Computed values

Q: What does rev-vdW-DF2 give for the band of the bend of OH bonded to Si (mixed with the Si-O stretch of OH bonded to Si; motion of the slab's own bonds; one mode per cell) on amorphous SiO2 with 2.1 OSiMe3/nm² and 2.1 OH/nm² (cell covering 1.5 square nanometres) (remark: such values missed their lab check in r2SCAN+rVV10; one small patch, and a learned potential made the glass)?
A: The harmonic frequency is 967 cm^-1.